Calculated properties

N$_4$SrZr$_3$ (space group Pm$\bar{3}$m, no. 221), (100) facet | r2SCAN+rVV10 | E$_{surf}$ 0.9 J m⁻²
Ni$_{15}$O$_{32}$PdSi$_8$ (space group C2/m, no. 12), (11$\bar{1}$) facet, another termination | r2SCAN+U | E$_{surf}$ 1.9 J m⁻²
KSbSe$_2$ (space group P$\bar{1}$, no. 2), (010) facet | r2SCAN+rVV10 | E$_{surf}$ 0.2 J m⁻²
Ag8Zn4MnSc3F28 (space group Pm), (10-1) surface | r2SCAN (remark: may be polar) | E$_{surf}$ 0.5 J m⁻²
orthorhombic CoLa$_2$O$_4$, (100) facet | r2SCAN | E$_{surf}$ 1.0 J m⁻²
As$_2$BaMnO$_8$ (space group C2/m, no. 12), (001) facet | r2SCAN+U | E$_{surf}$ 0.8 J m⁻²
scheelite-type lanthanum arsenate, (001) facet | r2SCAN | E$_{surf}$ 0.8 J m⁻²
CsGeS$_5$Ta (space group P$\bar{1}$, no. 2), (012) facet | r2SCAN+rVV10 | E$_{surf}$ 0.3 J m⁻²
Ba$_{16}$HfO$_{32}$Sn$_7$ (space group C2/m, no. 12), (20$\bar{1}$) facet | r2SCAN | E$_{surf}$ 0.6 J m⁻²
rutile germanium dioxide, (301) facet | r2SCAN | E$_{surf}$ 1.5 J m⁻²
GeO$_5$Sc$_2$ (space group C2/c, no. 15), (001) facet | r2SCAN | E$_{surf}$ 1.1 J m⁻²
LiNi2O4 (space group Imma), (011) surface | r2SCAN+U+rVV10 | E$_{surf}$ 1.6 J m⁻²
IrNdZr (space group Pnma, no. 62), (001) facet | r2SCAN | E$_{surf}$ 1.2 J m⁻²
RuO2 (space group P42/mnm), (110) surface | r2SCAN | E$_{surf}$ 1.2 J m⁻²
Hf15MoO32 (space group Cm), (001) surface | r2SCAN | E$_{surf}$ 1.2 J m⁻²
Cu$_3$TbTe$_3$ (space group Pnnm, no. 58), (101) facet | r2SCAN | E$_{surf}$ 0.4 J m⁻²